Simulation summary

vanadium molybdenum sulfide (V₂Mo₅S₁₃) [R3]
functional: DFT (LDA)
total magnetic moment per atom: 0.0 μ_B/atom

scheelite-type YAsO4 [I41/a]
functional: DFT-r2SCAN
total magnetic moment per atom: 0.0 μ_B/atom

Ni-Sn-Bi compound Ni₉Sn₂Bi₂ [I4mm]
functional: DFT-r2SCAN
remark: the magnetic order is undecided
total magnetic moment per atom: 0.0 μ_B/atom

CrIBr₂ [C2/m]
functional: r2SCAN+rVV10
remark: the magnetic order is undecided
total magnetic moment per atom: 0.8 μ_B/atom